Compound  Space group  Method  Remark  Computed difference between the minimum direct gap and the fundamental gap with the TASK functional [eV]
SrLaAlSiO6  F-43m, No. 216  TASK  -  0.07
ordered Ba0.5Ca0.5O  R-3m, No. 166  TASK  -  0.06
NaBaAlWO6  F-43m, No. 216  TASK  -  0.03
ordered Mg0.5Zn0.5SiO3  R3, No. 146  TASK  -  0.13
Ba3MgO4  R-3c, No. 167  TASK  -  0.00
behierite (tantalum borate)  -  TASK  -  0.03
reidite (zirconium silicate)  I4_1/a, No. 88  TASK  -  0.06
SrLa2Ga2O7  Ama2, No. 40  TASK  -  0.00
SrAcAlTiO6  P4/nmm, No. 129  TASK  -  0.00
ordered Ga0.2Al0.8N  P2_1, No. 4  TASK  -  0.00
La2O2(O2)  C2/m, No. 12  TASK  -  0.17
NdBeSiBN4  P31c, No. 159  TASK  4f levels left out  0.30
LiBaMgGaSiN4  P42  TASK  -  0.06